Computed values

GW (G0W0@PBEsol) gives Cs1 F3 Ge1 in #161 a theoretical energy band gap of 6.91 eV.

HSEsol predicts that Ba1 O3 Ta1 in #221 has an electronic DOS in a window of about ±0.4 eV centered on the Fermi energy of 0.193 states/eV per atom.

DFT-r2SCAN gives Cd3 Mg2 Te5 in #119 ([100] axis strained uniaxially by +2.4%) (remark: without LO-TO splitting) a highest phonon wavenumber at q = 0 (without LO–TO splitting) of 271 cm⁻¹.

MACE-MPA-0 (machine-learned potential) gives NiSi2 in Fm-3m (+2% biaxial strain in the (001) plane, other dimensions held) (remark: without LO-TO splitting) a highest phonon wavenumber at q = 0 (without LO–TO splitting) of 260 cm⁻¹.

DFT-HSE06 gives Cd4 S1 Te3 in #38 (remark: without LO-TO splitting) a highest phonon wavenumber at q = 0 (without LO–TO splitting) of 238 cm⁻¹.

r2SCAN+D3(BJ) gives As2 Ge1 Sn1 Te4 Ti4 in #121 (at 1.5 GPa) a unit-cell edge length a of 5.433 Å, a unit cell dimension c of 16.08 Å, a volumetric mass density of 7.297 g/cc, an average nearest-neighbor distance of 2.772 Å, a shortest Ti–neighbor distance in the first coordination shell of 2.721 Å and a first-shell Ti bond distance (max.) of 3.026 Å.

DFT-PBEsol gives Li1 S3 Ta1 in #161 (remark: without LO-TO splitting) a highest phonon wavenumber at q = 0 (without LO–TO splitting) of 459 cm⁻¹.

DFT-r2SCAN predicts that Au1 Ta1 in #51 has an atomic volume of 17.2 A^3/atom.

PET-MAD-S 1.6 (machine-learned potential) predicts that Al4 Ga1 Sb5 in #44 has an atomic volume of 29.4 A^3/atom.

r2SCAN+SOC predicts that C1 N5 Nb6 in #187 has an electronic DOS in a window of about ±0.4 eV centered on the Fermi energy of 0.278 states/eV per atom.

r2SCAN+SOC predicts that TiPt2Ga in P63/mmc has an electronic DOS in a window of about ±0.2 eV centered on the Fermi energy of 0.463 states/eV per atom.

DFT (LDA) gives Ba2 O6 Sn1 Zr1 in #225 an atomic volume of 14.0 A^3/atom.

DFT-HSE06 predicts that In1 O1 Sr3 in #221 (biaxial ε∥ = -2%, (001) plane) has an electronic DOS in a window of about ±0.2 eV centered on the Fermi energy of 0.590 states/eV per atom and a ⟨σ∥⟩ (tension positive) of -0.870 GPa.

r2SCAN+rVV10 predicts that Ir1 Pt3 in #221 (remark: doubtful) has a mean magnitude of the group velocity on the Fermi surface of 3.761 10⁵ m/s.

MACE-MPA-0 (machine-learned potential) predicts that Mg3HgO4 in Pmm2 (remark: without LO-TO splitting) has a highest phonon wavenumber at q = 0 (without LO–TO splitting) of 553 cm⁻¹.

MGGAC predicts that In5P2As3 in I-4m2 has an orientationally averaged effective hole mass (harmonic average) of 0.187 m_0.